DFT results

Q: What does HISS give for interstitial O near the a-Al2O3/a-SiO2 interface (depth 0.5 Å in amorphous Al2O3 measured from interface 2, bonds to 1 O and 1 Si in the +1 charge state and to 1 Al and 1 Si in the -2 state) (remark: one site in one model; the defect moves or rebonds away from this site; the same calculation in HSE06 missed its lab check)?
A: The transition level above valence band of amorphous Al2O3 (0/-1) is 2.57 eV and the transition level above valence band of amorphous Al2O3 (-1/-2) is 2.67 eV.